AgSrAs(11-20) surface (P6_3/mmc, No. 194), 4.4 Å slab; PET-OMat-S (machine-learned potential); γ_surf 0.68 J/m^2
TiHfGe2Si2(100) surface (C2, No. 5), 4.4 Å slab; r2SCAN (remark: doubtful: it includes the strain energy of another functional's geometry); γ_surf 1.30 J/m^2
Cu3AuO2 (R-3m, No. 166); PBEsol; volume per atom 13.6 Å³/atom
β-FeP4 (C2/c), (001) surface, 19.2 Å film; LDA+U (remark: doubtful: it includes the strain energy of another functional's geometry); γ_surf 1.25 J/m^2
ordered Al0.5Ga0.5As (Cm, No. 8), Ge at the Ga position (site 1 of 3), 11.1% Ge substitution; r2SCAN; calculated largest gap near E_F 0.763 eV; calculated ε(lowest unoccupied) − ε(highest occupied) 0.000 eV
CdHgSSe (R3m), (11-20) surface, 4.2 Å film; PBEsol; valence band maximum below the vacuum level 5.63 eV
scheelite-type KO4I, S at the I position, 1 of 4 replaced; optB88-vdW; calculated largest gap near E_F 2.363 eV; calculated ε(lowest unoccupied) − ε(highest occupied) 0.163 eV
ScBaO2I (C2/c, No. 15), S at the I position, 1 of 6 replaced; HSE03; calculated largest gap near E_F 2.324 eV; calculated ε(lowest unoccupied) − ε(highest occupied) 1.272 eV; total magnetization of the cell 1 μB; maximum local spin moment 0.790 μB